First-principles data

Task: estimate the r²SCAN result for MgV₂N₃ (P6₃/mcm, #193).
Answer: atomic volume 8.7 Å³/atom